DFT results

## rhombohedral MgLa₂SiO₆ in No. 148
HSE06 hybrid DFT results
formation energy per atom: -3.33 eV/atom